Task: estimate the GGA-PBEsol result for the Sb_Ca defect in Ti2CaO4 in Cmcm (1 in every 6 substituted).
Answer: density of states N(E) averaged over approximately EF ± 0.4 eV 0.428 states/eV per atom

Task: estimate the SOGGA result for La8IrRuZn6 in Cmmm.
Answer: density of states N(E) averaged over approximately EF ± 0.4 eV 0.795 states/eV per atom

Task: estimate the r²SCAN result for the V_Ge⁰ defect in RhZnLaGe2 in I-4m2 (25-site supercell).
Answer: density of states N(E) averaged over approximately EF ± 0.4 eV 0.542 states/eV per atom

Task: estimate the r²SCAN result for the H_i⁰ defect in ZrHfCTe in P63mc (32-site supercell).
Answer: density of states N(E) averaged over approximately EF ± 0.4 eV 0.267 states/eV per atom

Task: estimate the optB86b-vdW result for Ni substituting for Zn (site 2 of 3) in Y6Zn5Sn in C2/m (1 in 10).
Answer: density of states N(E) averaged over approximately EF ± 0.4 eV 0.775 states/eV per atom

Task: estimate the HSE06 result for the V_Pd⁰ defect (site 2 of 3) in In6Pd5 in C2/m (33-site supercell).
Answer: density of states N(E) averaged over approximately EF ± 0.4 eV 0.278 states/eV per atom

Q: What does r2SCAN+SOC give for the Hg_Zn defect in Zn3Cu2Sc3 in P-62m (1 in every 9 substituted)?
A: The density of states N(E) averaged over approximately EF ± 0.4 eV is 0.728 states/eV per atom.

Task: estimate the r2SCAN-L result for the Rh_Au defect in L12 CuAu3 (1 in every 24 substituted).
Answer: density of states N(E) averaged over approximately EF ± 0.4 eV 0.295 states/eV per atom

Q: What does r2SCAN+SOC give for TaMo3S4Se4 in Pm?
A: The density of states N(E) averaged over approximately EF ± 0.4 eV is 0.277 states/eV per atom.

Task: estimate the AM05 result for Fe3CaO4 in Pm-3m.
Answer: density of states N(E) averaged over approximately EF ± 0.4 eV 0.735 states/eV per atom, DOS spin polarization near EF -97.41 % and largest local magnetic moment (spin contribution) 3.454 μB

Q: What does r²SCAN give for AgCuLa2Ba2O8 in Amm2?
A: The density of states N(E) averaged over approximately EF ± 0.4 eV is 0.246 states/eV per atom and the energy relative to the composition-weighted average of BaLaCuO4 and BaLaAgO4 in their I4mm forms is -8.270 meV atom⁻¹.

Q: What does r2SCAN+rVV10 give for Co2VSi3 in R3m?
A: The density of states N(E) averaged over approximately EF ± 0.4 eV is 0.446 states/eV per atom.

Task: estimate the r²SCAN result for the V_Y⁰ defect (site 2 of 3) in Y5SiSe5 in P-1 (33-site supercell).
Answer: density of states N(E) averaged over approximately EF ± 0.4 eV 0.083 states/eV per atom

Q: What does GGA-PBEsol give for Cu5PtCo3 in Fmm2?
A: The density of states N(E) averaged over approximately EF ± 0.4 eV is 0.851 states/eV per atom, the DOS spin polarization near EF is -61.83 %, the largest local magnetic moment (spin contribution) is 1.648 μB and the energy relative to the composition-weighted average of Co4Cu5 and Pt4Cu5 in their I4/mmm forms is -17.50 meV atom⁻¹.

Task: estimate the r2SCAN+D3(BJ) result for NbTaHf4Se6Te6 in P1.
Answer: density of states N(E) averaged over approximately EF ± 0.4 eV 0.389 states/eV per atom and energy relative to the composition-weighted average of Hf2TaSe3Te3 and Hf2NbSe3Te3 in their Cm forms -0.977 meV atom⁻¹

Q: What does HSE06 give for MoW2TaAs6 in Cm?
A: The density of states N(E) averaged over approximately EF ± 0.4 eV is 0.318 states/eV per atom.